Calculations on Sr₂VN₃ (C2/c, monoclinic) with r2SCAN+rVV10 yield a lowest hole effective mass in any crystal direction of 0.93 m₀, a mh* along the heaviest direction of 5.81 m₀, a magnitude of the exchange splitting of the valence band edge of 0.00 eV and a splitting between the top two valence bands at the VBM of 0.08 eV. Calculations on Y₁₆SnC₇S₈ (P1̄, triclinic) with hybrid DFT (HSE06) yield a calculated electronic band gap of 0.00 eV. Calculations on ordered Cd₀.₇₅Zn₀.₂₅Te (I4̄2m, tetragonal) with the study of doping limits (r2SCAN+rVV10, against HSE06's band edges) yield a p-type doping limit above the VBM of -0.34 eV and an EC − EF at the n-type doping limit of -0.09 eV. Calculations on ThBe₂ (P6/mmm, hexagonal) with r2SCAN+rVV10 yield a net magnetization of 0.00 μB/atom.